We ran r2SCAN+rVV10 on Pnma CuSbS2(001) covered by Fm-3m LaS(100) and found that its closest atomic contact across the interface is 2.78 Å and its interface dipole is -3.12 eV.
We ran r2SCAN+rVV10 on R-3m NaLuS2(10-14) covered by Fm-3m KH(100) and found that its separation work is 0.70 J m-2, its closest atomic contact across the interface is 2.29 Å and its interface dipole is -2.75 eV.
When Pmn21 Cu2ZnSiS4(010) covered by P-3m1 HfS2(0001) is calculated with r2SCAN+rVV10, the separation work is 0.34 J m-2, the closest atomic contact across the interface is 2.40 Å and the interface dipole is 0.15 eV.
When the interface between V2H and SiGe(100) is calculated with r²SCAN, the interfacial energy γ is 0.80 J m-2.
When C2/m Gd3BiO3(100) covered by P4/nmm LaOCl(001) is calculated with r2SCAN+rVV10, the separation work is 0.48 J m-2, the closest atomic contact across the interface is 2.86 Å and the interface dipole is 0.23 eV.
We ran r²SCAN on PdZn on Ge(001) and found that its interfacial energy γ is 0.81 J m-2.
When Fm-3m SrO(100) covered by P-3m1 CaMg2N2(0001) is calculated with r2SCAN+rVV10, the separation work is 0.60 J m-2, the closest atomic contact across the interface is 2.01 Å and the interface dipole is 1.38 eV.
When a R-3m Bi(0001)/P-4m2 Ga2AsP(100) [zincblende (110)] stack is calculated with r2SCAN+rVV10 with HSE06 band edges (remark: this method failed a lab check: a barrier's change between two metals on one substrate), the electron barrier height is 1.03 eV and the hole barrier height is 0.73 eV.